MoRu<sub>4</sub>Al<sub>3</sub> (P4/mmm, No. 123), neutral Al antisite on the Ru site (AlRu), periodic cell with 32 atoms by mTASK (remark: doubtful: the average over energy may be far from the value at the Fermi level itself, and can even change the other way) => electronic DOS in a window of about ±0.4 eV centered on the Fermi energy 0.273 states/eV per atom